ScCu2Zn10 (P-1), neutral Zn monovacancy (14-fold site), supercell of 26 atoms; r2SCAN+D3(BJ); average DOS within approximately ±0.4 eV of the Fermi level 0.349 states/eV per atom
double perovskite La2ZnIrO6, (010)-oriented surface, 8.6 Å thin film; DFT (PBEsol); max. atomic spin moment ms 0.461 μ_B
Ir2CoPt (R3m), (11-20)-oriented surface, 6.7 Å thin film; HSE06 hybrid DFT (remark: doubtful: it includes the strain energy of another functional's geometry); E_surf 2.54 J/m2
Na2HOBr (P21/m), neutral H monovacancy, supercell of 30 atoms; DD-RSH-CAM; calculated HOMO-LUMO gap 6.473 eV; cell spin magnetic moment 1 μ_B; max. atomic spin moment ms 0.927 μ_B